Computed values

optB86b-vdW on r²SCAN geometries gives Ti impurity in cubic tantalum(IV) carbide in Fm3̄m (rich limits set by the pure elements or spontaneous vacancies, ignoring other compounds) (remark: the same calculation in r2SCAN missed its lab check) an equilibrium activation energy of diffusion by Ta vacancies, from its most stable site (Ta-rich) of 8.61 eV and an equilibrium activation energy of diffusion by Ta vacancies, from its most stable site (C-rich) of 8.01 eV. DFT-r2SCAN predicts that Mo impurity in hexagonal tantalum(III) nitride in P6̄m2 (rich limits set by the pure elements or spontaneous vacancies, ignoring other compounds) (remark: this method missed its lab check) has an equilibrium activation energy of diffusion by Ta vacancies, from its most stable site (Ta-rich) of 7.12 eV and an equilibrium activation energy of diffusion by Ta vacancies, from its most stable site (N-rich) of 4.46 eV. optB86b-vdW on r²SCAN geometries gives Li impurity in trigonal tantalum heminitride in P3̄1m (rich limits set by the pure elements or spontaneous vacancies, ignoring other compounds) (remark: the same calculation in r2SCAN missed its lab check) an equilibrium activation energy of diffusion by Ta vacancies, from its most stable site (Ta-rich) of 5.87 eV and an equilibrium activation energy of diffusion by Ta vacancies, from its most stable site (N-rich) of 4.32 eV. DFT-r2SCAN predicts that Al impurity in trigonal ditantalum carbide in P3̄m1 (rich limits set by the pure elements or spontaneous vacancies, ignoring other compounds) (remark: this method missed its lab check) has an equilibrium activation energy of diffusion by Ta vacancies, from its most stable site (Ta-rich) of 8.36 eV and an equilibrium activation energy of diffusion by Ta vacancies, from its most stable site (C-rich) of 7.26 eV.